DFT results

- rhombohedral VTi7C4 in R3m, No. 160, zirconium dopant on a titanium site (Zr_{Ti}) (site 2 of 3), 14.3% Zr substitution: r²SCAN D(E) averaged from about 0.4 eV below to about 0.4 eV above EF 0.599 states/eV per atom
- rhombohedral MnMgC2O6 in R-3, No. 148, copper dopant on a manganese site (Cu_{Mn}), 1 in every 4 substituted: r²SCAN (remark: doubtful: the run may have ended in a false, metastable or unconverged electronic or spin state) substitution energy E_sub 3.4 eV
- orthorhombic AlCoMnB2 (010) in Amm2, No. 38, t_film = 10.1 Å: HSE work function Φ 4.9 eV
- orthorhombic AgCaSb in Pnma, No. 62: HSE formation energy per atom -0.8 eV per atom
- θ-CuAl2, nickel dopant on an aluminum site (Ni_{Al}), 3.12% Ni substitution: r²SCAN cell length a 6.003 Å, c 4.749 Å, mean dopant–neighbour distance over the 15 closest atoms 2.853 Å, atomic volume change ΔΩ/Ω0 -0.948 %
- rhombohedral Pd4GeSe8 in R-3m, No. 166, neutral hydrogen interstitial (H_{i}), relative to the pure elements, supercell of 26 atoms: PET-OMat-S (machine-learned potential) energy of formation 0.3 eV
- monoclinic AgMoZr6 (100) in C2/m, No. 12, t_film = 11.6 Å: PET-OMat-S (machine-learned potential) E_surf 1.4 J m⁻²
- tetragonal Cu2NiMo in P4mm, No. 99: HSE12s D(E) averaged from about 0.2 eV below to about 0.2 eV above EF 0.478 states/eV per atom, mean Fermi velocity ⟨vF⟩ 5.069 10⁵ m/s
- monoclinic Zn6CuRuCaSr in Cm, No. 8: PET-OMat-S (machine-learned potential) (remark: doubtful: the cell and its end members may not have kept one structure) E_mix (ref. Sr2RuCuZn6 and Ca2RuCuZn6, both C2/m) 2.067 meV atom⁻¹
- tetragonal Mg4Ca3 (110) in I4/mmm, No. 139, t_film = 7.9 Å: r²SCAN mean distance to the closest neighbouring atom 3.208 Å, slab thickness between the outermost nuclei 5.690 Å, minimum nearest-neighbour distance 3.021 Å
- CoNi2Al4 in R-3m, (0001) surface, 12.9 Å film: r2SCAN+rVV10 work function Φ 4.4 eV
- MnCd6 in Cmcm: PET-OMat-S (machine-learned potential) shear modulus (VRH average) 18.38 GPa, VRH-averaged elastic modulus E 49.81 GPa, highest Gamma-point phonon wavenumber of the calculated cell 194.3 cm-1, Voigt-Reuss-Hill Poisson ratio ν_VRH 0.355, polycrystalline longitudinal sound velocity 3.158 km s⁻¹, transverse elastic wave velocity in the polycrystal 1.498 km s⁻¹
- tetragonal CoAg2Ba2O2Se2 (100) in I4/mmm, No. 139, t_film = 4.0 Å: HSE (remark: doubtful: it includes the strain energy of another functional's geometry) E_surf 0.6 J m⁻²
- HfZn8 in I4/mmm: HSE D(E) averaged from about 0.4 eV below to about 0.4 eV above EF 0.302 states/eV per atom
- monoclinic Zn2Cu9Zr in C2/m, No. 12: DFT-LDA D(E) averaged from about 0.4 eV below to about 0.4 eV above EF 0.477 states/eV per atom
- Ga3Bi in P63/mmc: GGA-PBEsol cell length a 6.554 Å, c 4.681 Å, ρ 7.976 g/cm3, mean distance to the closest neighbouring atom 2.964 Å, minimum nearest-neighbour distance 2.916 Å